Simulation summary

- Cs2(OH)At [P2_1/m]: r2SCAN+rVV10 electron DOS mass m_de 0.33 m_0, 300 K effective density of conduction-band states N_C 4.8e+18 per cm³, E_CB2 − E_CB1 0.89 eV, m_h* 1.2 m_0, hole density-of-states effective mass 3.0 m_0, effective density of states in the valence band at 300 K 1.3e+20 per cm³